Computed values

[GGA-PBEsol] ordered W0.5Mo0.5O3 (P4/nmm), P4/nmm order with 33% unlike pairs: energy per atom referenced to the P4/nmm-ordered phase with 100% unlike pairs = -1.418 meV per atom